DFT results

Crystal; Case; Theory; Remark; Quadrupole coupling C_Q of ¹¹⁵In [MHz]; Field-gradient asymmetry η
a-InGaZnO4 at a low density of 4.75 g/cm³; "In atom (bonded to 4 O; 3.32 Å from the defect) at interstitial H (charge -1; as a hydroxyl; nearest metals In at 2.5 Å, Zn at 2.6 Å, In at 2.8 Å, Zn at 2.8 Å and Zn at 2.8 Å)"; r2SCAN; "such values missed their lab check, which had only other elements; a learned potential made the glass; metals trap two of the electrons, and in HSE06 such forms are almost never as stable as charge +1; includes a lasting rearrangement of the glass"; 381; 0.20